DFT results

formula & symmetry & case & theory & remark & calculated E_gap [eV] & experimental value \\
\hline
Al₃As₆Ga₄P & R3m, No. 160 & keeping the In₄Al₃PAs₆ lattice & DFT-LDA & doubtful: the gap is so narrow that the bands may be crossed or inverted & 0.03 & - \\
Ag₂LiMgSc₈Zn₄ & P2/m, No. 10 & - & r2SCAN meta-GGA & - & 0.00 & - \\
CoAgSn2 & P-3m1 & - & DFT (PBEsol) & - & 0.00 & - \\
Zr2SnS6 & P-3m1 & - & B3LYP & - & 2.13 & - \\
CHfNbZn & P2/m, No. 10 & keeping the MgHfNbC lattice & DFT (PBEsol) & - & 0.00 & - \\
Be₃HgS₇Zn₃ & R3m, No. 160 & - & HSE06 hybrid DFT & - & 2.47 & - \\
NiAs-type NbS & P63/mmc & - & WC & - & 0.00 & - \\
Hg₂SbZr & I4̄m2, No. 119 & -2.4% (001) biaxial strain, out-of-plane dimension fixed & WC+SOC & - & 0.00 & - \\
GeI3 & R-3 & at 8 GPa & MN12-L & - & 1.59 & - \\
VMnGa & I4mm & - & AM05+SOC & - & 0.00 & - \\
NbCr3Al2C2 & P3m1 & -3% biaxial strain in the (0001) plane & r2SCAN meta-GGA & - & 0.00 & - \\
ordered Hf₀.₅Zr₀.₅IrCoIn & P4̄m2, No. 115 & ε_biax = -1.6% in the (001) plane & HSE06 hybrid DFT & - & 0.00 & - \\
alpha-AuTi & - & uniaxially strained by +0.8% along [001] & r2SCAN meta-GGA & - & 0.00 & - \\
CoNi2Al8 & P-1 & on the lattice of CoNi2Sn8 & HSE06 hybrid DFT & - & 0.00 & - \\
CrFrS₂ & R3̄m, No. 166 & - & PBEsol+SOC & - & 0.80 & - \\
Al₂N₄ScY & R3m, No. 160 & - & MGGAC & - & 0.78 & - \\
Ge₆Se₈Sn & R3̄, No. 148 & - & vdW-DF & - & 0.52 & - \\
InO₃Sb & Pnma, No. 62 & - & evGW0@r2SCAN & - & 3.08 & - \\
6H-zinc sulfide & P6₃mc, No. 186 & uniaxially strained by +1.5% along [112̄0] & MN12-SX & - & 3.08 & unstrained ZnS (6H, P63mc): band gap = 3.84 eV \\
ZnSnSSe & P63mc & +0.5% biaxial strain in the (0001) plane & rev-vdW-DF2 & - & 0.75 & - \\
ordered Cs₀.₄Na₀.₂Li₀.₄Br & P1, No. 1 & +3% [100] uniaxial strain, lateral dimensions fixed & PBEsol+D3(BJ) & - & 4.08 & - \\
NiSb₂U & P4/nmm, No. 129 & - & AM05 & not the ground state & 0.00 & - \\
LTO lanthanum cuprate & - & - & PBEsol+DMFT & - & 1.09 & - \\
Ge₅Sn₂Te₇ & R3̄m, No. 166 & - & sX-LDA & - & 0.31 & - \\